{"formula": "ceria (CeO2)", "sg": "Fm-3m", "case": "interstitial Al", "xc": "r2SCAN", "nearest-neighbour Al–O distance, charge state +3 [Å]": 1.82, "nearest-neighbour Al–O distance, charge state +2 [Å]": 1.81}
{"formula": "monoclinic HfO2", "sg": "P21/c", "case": "Ba on Hf's site next to N on O's site, charge +3, at a 3-fold site of O, C1 symmetry", "xc": "PBEsol at r2SCAN's lattice", "interatomic distance d_N–O from the defect N, averaged over 2 adjacent O atoms [Å]": 1.268}
{"formula": "reaction CH₃C(C)CHC(CH₃)CHO* + O* → CH₃C(C)CC(CH₃)CHO* + OH* on the Ru(10-11) surface", "xc": "rev-vdW-DF2", "remark": "not checked against measurements", "ΔrE for separately adsorbed species [eV]": 0.32}
{"formula": "Al(N(CH₃)₂)2Cl → Al(N(CH₃)₂)Cl + N(CH₃)₂ (all species adsorbed, RhAl(110), Al/Rh termination)", "xc": "rev-vdW-DF2", "remark": "this method puts whole depositions too far uphill", "ΔrE for separately adsorbed species [eV]": 0.14}
{"formula": "SiO₂-covered Si(001) (model #2)", "case": "Si atom (bonded to 1 O at 1.66 Å and 3 Si at 2.33 to 2.47 Å; 1.4 Å from the defect's centre; 0.3 Å into the amorphous SiO2 from the interface) at an O vacancy (charge 0; 1.4 Å into the amorphous SiO2 from the interface) in a stack", "xc": "r2SCAN ΔSCF on HSE06 geometries", "remark": "atoms' shifts narrowly missed their lab check; one small model of the interface; the frozen core made Si's shifts 12% too large in test molecules; includes this model's interface dipole", "Si 2p CLS vs. the average BE inside defect-free Si [eV]": 1.21}
{"formula": "V_O near the a-Al₂O₃/a-InGaZn₄O₇ interface", "case": "0.2 Å into the amorphous Al2O3 from interface 1, total charge 0, reaction: the O vacancy + H2 → 2 H on its cations", "xc": "r2SCAN + harmonic transition-state theory", "remark": "one path at one site in one model; only H's modes are counted; no tunnelling; not checked against measurements", "hydrogen-to-deuterium isotope effect on the forward reaction rate at 125 °C": 2.5, "hydrogen-to-deuterium isotope effect on the forward reaction rate at 400 °C": 2.1, "factor by which the reverse reaction is faster with hydrogen than with deuterium at 125 °C": 1.5, "factor by which the reverse reaction is faster with hydrogen than with deuterium at 400 °C": 1.4}
{"formula": "aqueous cleavage of the Si-H bond of Si-H at a corner of a ten-atom cage cut from silicon and capped with H, as on a (111) face (a cluster model of silicon) by HF", "case": "3 further explicit waters, etchant at 1 mol/L, direct path with no adduct", "xc": "r2SCAN-D4/SMD//B3LYP-D4", "remark": "this method missed its lab check; the change with temperature is unreliable", "log10 of the Eyring rate constant per bond (s⁻¹) at 80 °C and 1 M etchant": -4.3}
{"formula": "SiClF₂* → SiF₂* + Cl* step on ruthenium/silicon-terminated CsCl-type RuSi(110)", "xc": "rev-vdW-DF2", "Si-Cl bond length in the transition state (breaking bond) [Å]": 2.77, "absolute value of the transition-state imaginary frequency, frozen slab [cm^-1]": 89, "q_Bader(ads) at the TS [e]": -0.20, "zero-point vibrational energy correction to the forward reaction barrier [eV]": -0.02}
{"formula": "alpha-quartz SiO2", "sg": "P3221", "case": "interstitial Pt", "xc": "r2SCAN", "nearest-neighbour Pt–O distance, charge state +2 [Å]": 2.03, "nearest-neighbour Pt–O distance, charge state +1 [Å]": 2.07, "nearest-neighbour Pt–O distance, charge state 0 [Å]": 2.01, "nearest-neighbour Pt–Si distance, charge state -2 [Å]": 2.28}
{"formula": "GaAs", "case": "tantalum at an interstitial site (Taᵢ)", "xc": "r2SCAN with HSE06 band edges", "remark": "a lower state may be missing", "upper limit of the stable charge-state range [e]": 2, "q_min (lowest stable charge state) [e]": 0.00}
{"formula": "gaseous tantalum pentafluoride (TaF5)", "case": "F atom (bonded to Ta; F-Ta 1.84 Å; one of 3 alike), isolated molecule", "xc": "r2SCAN on r2SCAN+rVV10 geometries", "net Bader charge of the fluorine atom in the ground state [e]": -0.61, "QTAIM charge of F in the presence of the core hole, including the hole's charge [e]": 0.09}
{"formula": "SiClN(C(CH₃)(NCH₃))(CH₃)* → Me-amd* + SiCl* on Ni-terminated δ-Ni₂Si(100) (b < a < c)", "case": "Me-amd: N,N'-dimethylacetamidinate", "xc": "rev-vdW-DF2", "remark": "not checked against measurements", "ΔrE for separately adsorbed species [eV]": 0.29}
{"formula": "monolayer HfSe₂ on monolayer ZrSe₂ in antiparallel AbC BaC stacking", "case": "sites lettered from the bottom, anions in capitals, strained to a common lattice", "xc": "HSE06 on r2SCAN+rVV10 geometries", "remark": "not checked against measurements", "calculated E_gap [eV]": 1.07}
{"formula": "amorphous Ga-Zn-O with Ga:Zn = 1:2", "case": "Ga atom (bonded to 4 O; 3.08 Å from the defect) at an O vacancy (charge 0; the missing O was bonded to 1 Ga and 2 Zn; nearest metals Ga at 1.5 Å, Zn at 1.6 Å, Zn at 2.0 Å, Ga at 3.1 Å and Zn at 3.6 Å)", "xc": "r2SCAN", "remark": "such values missed their lab check; a learned potential made the glass", "gallium-71 quadrupolar coupling C_Q [MHz]": 10.7, "EFG asymmetry parameter η": 0.64}
{"formula": "gas-phase dissociative electron attachment e⁻ + Ta(NtBu)(NEt2) → Ta(NtBu)⁻ + NEt2", "xc": "B2GP-PLYP-D3(BJ)//ωB97X-D3(BJ)", "remark": "not checked against measurements; spin-contaminated", "thermochemical threshold at 0 K [eV]": 3.66}
{"formula": "Co(CH₃N(CH₂)CH₂CH₂N(CH₃)CH₃)* dissociating to Co* + CH₃N(CH₂)CH₂CH₂N(CH₃)CH₃* on CoSi(100) terminated by both Co and Si", "xc": "harmonic transition-state theory on optB88-vdW//rev-vdW-DF2", "remark": "the same calculation in rev-vdW-DF2 missed its lab check on barriers; DFT didn't follow the whole path", "log10(kf/s⁻¹) at 200 °C": -9.0, "log10(kf/s⁻¹) at 300 °C": -5.2, "log10(kf/s⁻¹) at 400 °C": -2.5, "log10 of the reverse rate constant in s⁻¹ at 300 °C, per site at unit coverages": 2.0}